DFT results

Within PBEsol, Fe2Ti3O8 (C2/m) is found to have a magnetic moment per atom of 0.6 μB per atom. HfSn3S4Se4 (Cm) was studied in rVV10, where its cell volume per atom equals 25 Å³ per atom. Within r2SCAN, the (11-20) surface of Ti3CoS6 (R-3) (5.7 Å thin film) is found to have an E_vac − E_F of 5.3 eV. Within HSE06+D3, an atomically thin sheet of Sb2S2Te (R-3m) (thickness of 2 layers) is found to have a calculated bandgap energy of 1.4 eV. A neutral Au-on-Si antisite (AuSi) in Au5SiSb (P4/mmm) (supercell of 28 atoms) was studied in HSE06, where its N(E) within ~0.4 eV of E_F equals 0.249 states/eV per atom. Within PBEsol, a neutral Hf-on-Ta antisite (HfTa) in a sheet of Hf2TaSe6 (supercell of 36 atoms) is found to have an E_vac − E_F of 5.0 eV. Within vdW-DF, an In dopant on a Sn site (InSn) in Zn2SnSe4 (I-4) (on 1 of 5 sublattice sites) (remark: doubtful: it includes the strain energy of another functional's geometry) is found to have a substitution energy of 0.3 eV. Within r2SCAN+rVV10, a Te dopant on a S site (TeS) (5-fold site) in MnSbS2Cl (Pnma) (on 1 of 16 sublattice sites) (remark: not the ground state) is found to have a total spin moment m_s of the cell of 40 Bohr magnetons and a largest on-site spin moment of 4.501 Bohr magnetons. BaFeO6I (P312) was studied in PBEsol (remark: not the ground state), where its lowest optical phonon frequency at Γ (imaginary shown as negative) equals 92.08 cm^-1. Within HSE06+D3, Al2SnI4Br2 (P1) is found to have an Al2SnI6–Al2SnBr6 mixing energy (R3 endmembers as reference) of -0.603 meV per atom. Within PBEsol, Zr8Au4Zn3Hg (Immm) is found to have a ΔH_f of -0.4 eV per atom. In3Ga3Al2Sb8 (Cm) was studied in PBEsol, where its calculated electronic gap between occupied and empty levels equals 0.000 eV.